First-principles data

DFT (LDA) run on LuScO₂ in R3̄m, (112̄0) facet, 5.2 Å thick layer (remark: doubtful: it includes the strain energy of another functional's geometry) finished: surface energy = 1.39 J/m2